DFT results

CuAl11 (C2/m) was studied in EAM (force field), where its shear modulus (Hill average) equals 27.08 GPa, its Young's modulus (Hill average) equals 73.04 GPa, its Poisson's ratio (Hill average) equals 0.349, its longitudinal speed of sound in a polycrystal equals 6.198 km/s, its transverse speed of sound in a polycrystal equals 2.988 km/s and its elastic Debye temperature equals 393.3 K.
LaY2Ni9 (R-3m) was studied in MACE-MPA-0 (machine-learned potential), where its shear modulus (Hill average) equals 51.78 GPa, its Young's modulus (Hill average) equals 136.1 GPa, its elastic constant C11 equals 188.6 GPa, its elastic constant C12 equals 96.88 GPa, its elastic constant C13 equals 78.98 GPa and its elastic constant C33 equals 210.3 GPa.
Zr3TiSi4O16 (C2) was studied in MACE-MPA-0+D3(BJ) (machine-learned potential), where its shear modulus (Hill average) equals 93.42 GPa, its Young's modulus (Hill average) equals 245.5 GPa, its highest zone-centre vibration of the computed cell equals 871.0 cm⁻¹, its energy of mixing from ZrSiO4 and TiSiO4 in the I41/a structure equals 12.19 meV/atom, its Poisson's ratio (Hill average) equals 0.314 and its longitudinal speed of sound in a polycrystal equals 8.403 km/s.
Within PET-OMAD-S (machine-learned potential), Ba2SrGa (P4/mmm) is found to have a shear modulus (Hill average) of 10.55 GPa, a Young's modulus (Hill average) of 25.39 GPa, an elastic constant C11 of 33.01 GPa, an elastic constant C12 of 6.72 GPa, an elastic constant C13 of 8.77 GPa and an elastic constant C33 of 17.93 GPa.